First-principles data

We ran r²SCAN on Ba4Sr4Y4Al3SiO17N2F (Cm) and found that its energy above competing phases is 55 meV/atom.

When CaPb2MgO6 (R3) is calculated with r²SCAN, the energy above competing phases is 34 meV/atom and the cohesive energy is 4.49 eV/atom.

When trigonal CsGaH3 (#164) is calculated with r²SCAN, the energy above competing phases is 32 meV/atom.

We ran r²SCAN on tetragonal Ni3Pt2Ga10 (#127) (remark: with spin-orbit coupling) and found that its energy above competing phases is 41 meV/atom.

We ran HSE on tetragonal BaYZnFeO5 (#99) and found that its energy above competing phases is 60 meV/atom.

We ran r²SCAN on tetragonal Ti33Ge2Si13 (#97) and found that its energy above competing phases is 37 meV/atom and its cohesive energy is 5.28 eV/atom.

We ran r²SCAN on orthorhombic Ni3Ta7O20 (#65) and found that its energy above competing phases is 60 meV/atom and its cohesive energy is 6.90 eV/atom.

We ran HSE on rhombohedral Ag24(AsO4)7(PO4) (#146) and found that its energy above competing phases is 5 meV/atom.

We ran PBE0 on triclinic Ba23Sr6CuO30 (#1) and found that its energy above competing phases is 36 meV/atom.

We ran r²SCAN on Mn5Ga2N (Cmmm) and found that its energy above competing phases is 29 meV/atom and its states at Fermi level is 0.35 per eV per atom.

When monoclinic Ti10NbV17S48 (#12) is calculated with r²SCAN, the energy above competing phases is 23 meV/atom.

We ran r²SCAN on PuBO3 (R-3c) (remark: with spin-orbit coupling) and found that its energy above competing phases is 64 meV/atom.